Mo3CrN4 (P-3m1), neutral O interstitial, 32-atom cell by r2SCAN+rVV10 -> DOS within ~0.4 eV of E<sub>F</sub> 0.385 states/eV per atom, spin polarisation of the electronic states near the Fermi level 6.10 %, total spin magnetic moment of the cell 5.349 μB, maximum site-projected spin moment 2.139 μB
Ta3MoW2N6 (P3) by rVV10 (remark: doubtful: the average over energy may be far from the value at the Fermi level itself, and can even change the other way) -> DOS within ~0.4 eV of E<sub>F</sub> 0.438 states/eV per atom
ZrTi<sub>2</sub>Cr<sub>2</sub>N<sub>5</sub> (No. 160) by PBEsol -> DOS within ~0.4 eV of E<sub>F</sub> 0.465 states/eV per atom, spin polarisation of the electronic states near the Fermi level 18.72 %, maximum site-projected spin moment 1.969 μB
W<sub>3</sub>Au<sub>5</sub> (No. 229) by PBE -> DOS within ~0.4 eV of E<sub>F</sub> 1.084 states/eV per atom, highest Gamma-point phonon wavenumber of the calculated cell 157.5 1/cm
TiTaSi<sub>4</sub> (No. 22), Ga at the Si position (10-fold site), substitution level 1/24 by optB88-vdW -> DOS within ~0.4 eV of E<sub>F</sub> 0.266 states/eV per atom
ordered Sn<sub>0.125</sub>Ge<sub>0.625</sub>Si<sub>0.25</sub> (No. 160), neutral Si antisite on the Ge site (site 4 of 5), calculated in a cell of 32 atoms by PBE -> DOS within ~0.4 eV of E<sub>F</sub> 0.079 states/eV per atom
YRe2SiC (Cmcm) by PBE -> DOS within ~0.4 eV of E<sub>F</sub> 0.506 states/eV per atom
Sn<sub>2</sub>Mo<sub>2</sub>S<sub>7</sub>Se (No. 6), neutral Sn vacancy (next to 6 S), calculated in a cell of 24 atoms by r2SCAN+rVV10 -> DOS within ~0.4 eV of E<sub>F</sub> 0.415 states/eV per atom
Mg<sub>2</sub>ZnCuO<sub>4</sub> (No. 6) by PBEsol -> DOS within ~0.4 eV of E<sub>F</sub> 0.357 states/eV per atom, spin polarisation of the electronic states near the Fermi level -59.09 %, maximum site-projected spin moment 0.553 μB
TaW3S8 (Pmm2), Bi substituting for W (site 3 of 3), 1 in 6 by rev-vdW-DF2 -> DOS within ~0.4 eV of E<sub>F</sub> 0.386 states/eV per atom
ZrNbO<sub>4</sub> (No. 115) by AM05 (remark: doubtful) -> DOS within ~0.4 eV of E<sub>F</sub> 0.506 states/eV per atom
LaY<sub>2</sub>BiSe<sub>4</sub> (No. 123) by r2SCAN -> DOS within ~0.4 eV of E<sub>F</sub> 0.472 states/eV per atom
C15 ZrNi<sub>2</sub>, Ti at the Zr position, dopant: Ti, 25% by LDA (VWN) -> DOS within ~0.4 eV of E<sub>F</sub> 1.096 states/eV per atom
Hf<sub>3</sub>Ti<sub>2</sub>NbN<sub>6</sub> (No. 6), neutral Hf vacancy (site 3 of 3), calculated in a cell of 24 atoms by PBE -> DOS within ~0.4 eV of E<sub>F</sub> 0.298 states/eV per atom
VSnSe<sub>4</sub> (No. 10) by PBE+D3(BJ) -> DOS within ~0.4 eV of E<sub>F</sub> 0.548 states/eV per atom, maximum site-projected spin moment 0.996 μB
SnGeSi (No. 156), Ga at the Sn position (next to 3 Ge and 1 Si), dopant: Ga, 25% by PBE -> DOS within ~0.4 eV of E<sub>F</sub> 0.191 states/eV per atom
TiCoGe (No. 189) by PBEsol -> DOS within ~0.4 eV of E<sub>F</sub> 0.782 states/eV per atom, spin polarisation of the electronic states near the Fermi level 3.03 %, maximum site-projected spin moment 0.147 μB
Mg<sub>6</sub>LuSc (No. 187), neutral Mg vacancy (site 1 of 2), calculated in a cell of 24 atoms by PBEsol -> DOS within ~0.4 eV of E<sub>F</sub> 0.812 states/eV per atom
HfOTe (No. 156), N at the O position, dopant: N, 25% by PBEsol -> DOS within ~0.4 eV of E<sub>F</sub> 0.146 states/eV per atom
PtCuAl<sub>4</sub> (No. 123) by PBEsol -> DOS within ~0.4 eV of E<sub>F</sub> 0.346 states/eV per atom
Hf<sub>5</sub>N<sub>5</sub>O<sub>2</sub> (No. 12), neutral N vacancy (site 3 of 3), calculated in a cell of 36 atoms by PBE -> DOS within ~0.4 eV of E<sub>F</sub> 0.123 states/eV per atom
S phase (MgCuAl<sub>2</sub>), neutral Cu vacancy, calculated in a cell of 32 atoms by PBEsol -> DOS within ~0.4 eV of E<sub>F</sub> 0.286 states/eV per atom
Re3MoO12 (P4/mmm), neutral Re interstitial, 32-atom cell by PBEsol (remark: doubtful: the cell isn't fully relaxed) -> DOS within ~0.4 eV of E<sub>F</sub> 0.246 states/eV per atom
ThCoSi<sub>3</sub> (No. 107), As at the Si position (5-fold site), substitution level 1/15 by r2SCAN+SOC (remark: doubtful: the average over energy may be far from the value at the Fermi level itself, and can even change the other way) -> DOS within ~0.4 eV of E<sub>F</sub> 0.340 states/eV per atom
Ti<sub>2</sub>IrCo (No. 123) by r2SCAN -> DOS within ~0.4 eV of E<sub>F</sub> 0.558 states/eV per atom, maximum site-projected spin moment 1.605 μB
TaMoCN (No. 156), Sb at the Ta position (site 3 of 3), dopant: Sb, 16.7% by AM05 -> DOS within ~0.4 eV of E<sub>F</sub> 0.392 states/eV per atom
TiMoS4 (P-6m2), Se substituting for S (next to 3 Ti), 1 in 16 by LDA (remark: doubtful) -> DOS within ~0.4 eV of E<sub>F</sub> 0.236 states/eV per atom
Hf3W3Bi2 (R32) by PBE -> DOS within ~0.4 eV of E<sub>F</sub> 0.598 states/eV per atom
TaVWN<sub>3</sub> (No. 174), Nb at the Ta position, dopant: Nb, 25% by optB88-vdW -> DOS within ~0.4 eV of E<sub>F</sub> 0.569 states/eV per atom
Rb<sub>2</sub>IrF<sub>6</sub> (No. 164), neutral F interstitial, calculated in a cell of 27 atoms by PBE (remark: doubtful) -> DOS within ~0.4 eV of E<sub>F</sub> 0.302 states/eV per atom, spin polarisation of the electronic states near the Fermi level -76.94 %
TiIrO<sub>4</sub> (No. 65), neutral H interstitial defect, calculated in a cell of 24 atoms by PBE -> DOS within ~0.4 eV of E<sub>F</sub> 0.320 states/eV per atom
ZrReSi (No. 157), neutral H interstitial defect, calculated in a cell of 27 atoms by LDA -> DOS within ~0.4 eV of E<sub>F</sub> 0.204 states/eV per atom